Simulation summary

compound; symmetry; system; method; remark; result; experiment
gas-phase conversion of TiCl₄ to Ti(SiCl₃)Cl₃ via silylation by Si₂Cl₆ with release of SiCl₄; -; -; transition-state theory with Eckart tunneling on PBE0-D3(BJ)//ωB97X-D3(BJ); not checked against measurements; "log10(k∞/cm³ molecule⁻¹ s⁻¹) at 100 °C -45.3; log10(k∞/cm³ molecule⁻¹ s⁻¹) at 200 °C -39.0; log10(k∞/cm³ molecule⁻¹ s⁻¹) at 300 °C -34.8; log10(k∞/cm³ molecule⁻¹ s⁻¹) at 400 °C -31.8"; -
α-cristobalite SiO₂(101) slab with single (Q3) silanols at a coverage of 4.9 nm⁻²; -; "Co atom (in a molecule with no bond to the surface; bonded to 7 C) of intact adsorbed CoCp(CO)2, surface coverage 0.61 nm⁻²"; HSE06 ΔSCF on r²SCAN+rVV10 geometries; "not checked against measurements; less sure for a transition metal in a compound"; core-level Co 2p3/2 binding-energy shift (relative to Co bonded to 7 C in gaseous CoCp(CO)2) 0.39 eV; -
180° ferroelectric domain wall parallel to (010) in the polar orthorhombic (Pca2_1) phase of Hf₀.₅Zr₀.₅O₂; -; with the tetragonal pattern reversed and the polar layers in register, which is locally Pbca, cations ordered in planes that alternate along c; DFT-PBEsol; not checked against measurements; "domain wall energy per unit area -24.1 mJ/m²; energy barrier for rigid translation of the entire wall by one step, O crossing the cation plane 209.3 mJ/m²; change in polarisation across the wall, with O crossing the cation plane 134.1 μC cm⁻²"; -
a-SiO₂/a-InGaZnO₄ stack (model 2); -; "added N atom (bonded to 1 H at 1.01 Å and 2 Si at 1.69 to 1.70 Å; 5.9 Å into the amorphous SiO2 from the interface) at an O vacancy with added NH (charge 0; 6.3 Å into the amorphous SiO2 from the interface) in a stack"; r²SCAN ΔSCF on HSE06 geometries; "atoms' shifts narrowly missed their lab check; one small model of the interface"; energy of the N 1s core level below the valence band maximum (VBM) of amorphous InGaZnO₄, calibrated to a single measured line 396.46 eV; -
organosilicate glass (SiCOH) with one methyl group to three Si (modelled as Si30C10O55H30); -; reaction Si-CH3 + H2 → Si-H + CH4 of one molecule with one Si-CH3 bond, at one 1.84 Å bond picked for a low transition state, with the attacked Si bonded to 3 O and 1 C, and the leaving C to 3 H and 1 Si at angles of 109°, 110° and 115° to the bond; r²SCAN on r²SCAN+rVV10 geometries; "barely checked against measurements; the glass is a bond-switching model; other bonds change too; probably about 0.2 eV too low, to judge by coupled cluster on molecules"; "ETS (vs. free gas + empty glass) 2.94 eV; transition-state energy above the molecule's lowest state beside the bond 2.95 eV"; -
a-InGaZnO₄ at a low density of 4.75 g/cm³; -; "In atom (bonded to 5 O; 3.06 Å from the defect) at interstitial H (charge -1; as H on metal; nearest metals In at 1.8 Å, Ga at 2.8 Å, In at 3.1 Å, In at 3.1 Å and Zn at 3.2 Å)"; DFT-r2SCAN; "not checked against measurements; a learned potential made the glass; usually not the lowest form at this charge; without the cell's charged background, about 0.2 eV higher per unit of positive charge; with the core hole its sign may differ"; "initial-state contribution to the In 1s binding energy shift from the average over In atoms in the defect-free film 0.46 eV; change in the atom's initial-state In 1s binding energy on introducing the defect -0.11 eV"; -
tungsten (W); Im3̄m; copper diffusing by the vacancy mechanism, on the W sublattice, in a pair with one W vacancy; DFT-r2SCAN; this method missed its lab check on differences between solutes; "Ea for diffusion, equilibrium cv 5.30 eV; activation energy of diffusion at a fixed vacancy concentration 1.69 eV"; -
RuSi; Pm-3m; interstitial B, most stable site, B next to 2 Si and 4 Ru; DFT-r2SCAN; rough, from a coarse k-mesh; relaxation volume ΔV_rel 12.0 Å^3; -
amorphous In-Ga-Zn-O (In:Ga:Zn = 1:1:2); -; "Zn atom (bonded to 3 O; to 4 O without the defect; 1.82 Å from the defect) at an O vacancy (charge 0; the missing O was bonded to 3 In and 1 Zn; nearest metals In at 1.8 Å, Zn at 1.8 Å, In at 2.2 Å, In at 2.9 Å and Zn at 3.7 Å)"; HSE06 on r²SCAN geometries; "such values missed their lab check; a learned potential made the glass"; nuclear quadrupole coupling constant C_Q of ⁶⁷Zn -16.6 MHz; -
hydrolysis of the Si–H bond of the silicon cluster model Si(SiH₃)F₂-H in water; -; 3 additional explicit water molecules, pure water, associative mechanism; PBE0-D3(BJ)/SMD//B3LYP-D4; this method missed its lab check; "largest free energy barrier at 25 °C measured from the reactants or any preceding minimum 53.8 kJ/mol; per-bond log10 TST rate (rate in s⁻¹) in water alone at T = 25 °C 3.4"; -
gas-phase reaction As(OiPr)3 → AsH(OiPr)2 + Me2CO; -; -; CCSD(T)//PBE0-D3(BJ); not checked against measurements; molar enthalpy of reaction, Δ_rH_m, at 298 K 97.6 kJ/mol; -
O-deficient monoclinic ZrO₂ (P21/c) with 4.69% of O sites vacant and uncompensated; -; σ = 0, Zr₃₂O₆₁ supercell; r²SCAN+rVV10; not checked against measurements; "average low-frequency dielectric constant at constant strain 20.2; mean electronic dielectric constant 5.78; ε_min^S (static, smallest principal value) 16.3; median principal value of the static relative permittivity tensor, constant strain 21.3; largest principal static εr at constant strain 23.0"; -
a-In-Ga-Zn-O (In:Ga:Zn = 3:1:2) containing an H_i defect; -; 168-atom cell, configuration 2; HSE06 + transition-state theory with r²SCAN prefactors; "a learned potential made the glass; the activation energy is too high, to judge by measurements; the highest saddle's energy is only estimated"; "activation energy for defect diffusion (charge +1, 100–400 °C) 1.55 eV; Arrhenius pre-exponential of the diffusivity as log10(D0 in cm²/s), q = +1, T = 100–400 °C -1.1"; -
gas-phase dissociative ionization e⁻ + Zr(tBu)Cl3 → ZrCl3 + tBu⁺ + 2 e⁻; -; -; PBE0-D3(BJ)//ωB97X-D3(BJ); not checked against measurements; thermochemical threshold Eth(0 K) 9.28 eV; -
AlAs; F-43m; 90° Shockley partial, Burgers vector 1/6⟨112⟩, line along ⟨110⟩, glide plane (111), core structure: glide set, with the single-period reconstruction, dipole array with cores 20 Å apart; HSE06 on r²SCAN geometries; "not checked against measurements; the cell has little or no gap, so it may not be converged"; average line energy of the Al- and As-terminated dislocation cores, sum of core, elastic strain and fault terms 0.662 eV/Å; -
SrAuIn; Pnma; crystal structure from r2SCAN, cell edges b, a, c in order of increasing length; LAK; -; ballistic-limit conductance per cross-sectional area, current crossing the (111) plane 0.284 ×10¹⁵ S/m²; -
3-atom Al cluster adsorbed on Si(111) whose top Si atoms each carry one CH₃; -; unreacted with the surface; DFT-PBEsol; the same calculation in r2SCAN+rVV10 missed its lab check; energy of the heaped or upright form less the flat-lying form -0.06 eV; -
gas-phase dissociative ionization e⁻ + ZrCpH3 → ZrH3⁺ + Cp + 2 e⁻; -; -; CCSD(T)//ωB97X-D3(BJ); not checked against measurements; thermochemical threshold Eth(0 K) 12.24 eV; -
gas-phase reaction [Ti(OH)4]2 → 2 Ti(OH)4; -; -; ωB97M-V//PBE0-D3(BJ); not checked against measurements; "dissociation enthalpy ΔH at 298 K 82.6 kJ/mol; reaction free energy at 298 K and 1 bar 27 kJ/mol; reaction free energy at 500 K and 1 bar -14 kJ/mol; reaction free energy at 700 K and 1 bar -54 kJ/mol"; -
removal of one chlorine atom from an isolated SiCl₂(AsH₃) molecule to leave SiCl(AsH₃); -; -; r²SCAN-D4//ωB97X-D3(BJ); not checked against measurements; bond dissociation energy (BDE) at 0 K 4.12 eV; -
the gas-phase dissociative ionization e⁻ + SiClI3 → SiI3 + Cl⁺ + 2 e⁻; -; -; CCSD(T)//ωB97X-D3(BJ); not checked against measurements; thermochemical threshold Eth(0 K) 17.16 eV; -
anatase cell of 8 TiO₂ units in which yttrium replaces 1 of the titanium atoms and fluorine replaces 1 of the oxygen atoms; -; energetically preferred among the configurations studied, no residual stress, space group No. 8 (Cm), a ≤ b (ideal anatase host axes), monodomain at 0 K with strain held fixed; DFT (LDA); "the same calculation in r2SCAN+rVV10 missed its lab check; functionals give different space groups; the cell is polar, so this may be a frozen ferroelectric's response"; "effective dielectric constant along the b axis over a ±1 MV/cm field range 77.9; ΔPb from 0 to 1 MV/cm (E ∥ b) 6.81 μC cm⁻²; ESD at 1 MV/cm along b 3.23 J/cm³"; -
CsCl-type LiPb; -; -; RPBE; the lattice has imaginary phonons at 295 K in one or more functionals; lattice parameter along the a axis 3.622 Å; a = 3.529 Å (β, CsCl type, high-temperature phase)
hexagonal Ni₃Sn; -; (101̄1) single crystal, transport along [1̄21̄0], fully diffuse surface scattering (p = 0); r²SCAN + a Boltzmann size-effect model; "not checked against measurements; its bulk resistivity comes from a calculation that missed its lab check"; "295 K resistivity of a 5 nm-thick film 40.4 μΩ cm; 295 K resistivity of a 10 nm-thick film 29.2 μΩ cm; 295 K resistivity of a 20 nm-thick film 23.0 μΩ cm"; -
the reactant complex of the gas-phase reaction Mo(CO)5 + Si(NH2)(OSiH3)3 → MoH(NHSi(OSiH3)3)(CO)5; -; "singlet; second reactant: a molecular model of an amino group on oxide; surface modeled: silicon oxynitride"; PW6B95-D3(BJ)//ωB97X-D3(BJ); not checked against measurements; 298 K enthalpy referenced to the isolated reactants -123.0 kJ/mol; -
lanthanum- and titanium-doped Pca2_1 Hf₀.₅Zr₀.₅O₂ with the two dopants on 6.25% and 3.12% of the cation sites respectively and 1.56% of the O sites vacant for charge compensation; -; zero external stress, single Zr₁₅Hf₁₄La₂TiO₆₃ SQS cell, concerted ferroelectric switching via tetragonal geometry; DFT-r2SCAN; "the same calculation in r2SCAN+rVV10 missed its lab check; real films switch at far lower fields"; "intrinsic coercive field from max. dE/dP along the path, forward switching 10.9 MV/cm; backward-switching intrinsic Ec, from the steepest gradient of the energy–polarization path 6.4 MV/cm"; -
a-SiN:H ([H] = 20 at.%, cell composition Si₄₄N₆₂H₂₆); -; one Ar atom, at the bottleneck found in one amorphous cell, encircled by 7 Si and 7 N atoms, centered 1.72 Å from the closest unperturbed network atom, Ar and H making the closest contact at 2.33 Å; r²SCAN on r²SCAN+rVV10 geometries; "not checked against measurements; the glass is a bond-switching model; bonds of the glass change"; "permeation activation energy EP (maximum along the most favorable pathway through the glass, measured from the free gas) 3.48 eV; migration barrier from the lowest-energy site to the highest saddle point on the most favorable path through the glass 2.80 eV"; -
scandium trialuminide (Al₃Sc); Pm3̄m; unsupported (111) film with a thickness of 0.47 nm, made, number of atomic layers: 2, T: 300 K, transport axis: [12̄1]; PBEsol on rescaled r²SCAN geometries; not checked against measurements; "ballistic conductance divided by width (Gb/W) 5.20 G₀/nm; G_ballistic/A 0.857 ×10¹⁵ S/m²; ballistic conductance per area normalized to the bulk value 1.51; bulk-normalized conductivity (CRTA, same τ as bulk) 0.730"; -
gaseous NbCl3⁻; -; quartet, anion of: niobium trichloride; B2GP-PLYP-D3(BJ)//ωB97X-D3(BJ); the doublet is spin-contaminated, so the true gap may differ much; doublet-state electronic energy with respect to the quartet state 0.51 eV; -
gaseous triisobutylaluminium (Al(iBu)3); -; "C atom (bonded to H and 3 C; one of 3 alike), in the isolated-molecule limit"; PBEsol ΔSCF on r²SCAN+rVV10 geometries; its lab check passed, but lacked some of these elements; "C 1s BE (vs. E_vac, one-point calibration to experiment) 290.47 eV; XPS chemical shift of C 1s vs. C bonded to 4 H in CH₄(g) -0.37 eV"; -
4H-silicon carbide; P6₃mc; silicon self-interstitial, total spin moment of 1 μB in the +3 charge state and 0 μB in the +2 charge state; DFT-r2SCAN; "one charge is never the lowest (negative U); such energies were too low in their lab check"; "vertical luminescence energy for conduction-band electron capture, initial defect charge +3 1.76 eV; vertical photoionisation energy for electron release from charge state +2 2.45 eV; vertical PL energy, valence band hole captured by the defect at q = +2 0.16 eV; Franck-Condon photoionization energy for hole release from charge +3 0.85 eV"; -
bare Ru(0001) surface; -; "reaction Ru(EtCp)2 → C14H17Ru* + H* (by C-H scission; Ru(EtCp)2 = bis(ethylcyclopentadienyl)ruthenium) at a full inhibitor layer of N,N-dimethylaniline (bound by PhNMe2 → C8H10N* + ½ H2; 1.9 per nm²), 1.57 nm² periodic slab model"; r²SCAN+rVV10; -; "partial charge of the reacting Ru atom at the transition state from Bader analysis 0.11 e; partial charge of the reacting C atom at the transition state from Bader analysis -0.18 e; partial charge of the reacting H atom at the transition state from Bader analysis -0.06 e"; -